Computed values

Formula	System	Theory	Remark	Result
an extra B atom in amorphous TiSi	in one cell, at the highest saddle of the easiest endless path, with nearby atoms Si 1.97, Si 1.98, Ti 2.14, Ti 2.15, Ti 2.45 Å away	DFT (r2SCAN)	a learned potential made the glass; no mode is imaginary here, as the unstable one also moves the host	lowest of the three B vibrational frequencies with host atoms fixed 111 cm-1; second-highest of the three vibrational frequencies of B in the frozen host 598 cm-1; vibration frequency of the stiffest of the three boron modes in a static host 766 cm-1
the transition state for diffusion of B into the Cu(110) surface	1.8 B atoms/nm², between its most stable site on the surface and that up to 2.15 Å deep	rev-vdW-DF2	the saddle leads to a state with a displaced host atom	B vib. freq. (fixed host, lower of 2 modes ⊥ to path) 372 cm-1; B vibrational frequency (higher of two transverse modes, frozen lattice) 528 cm-1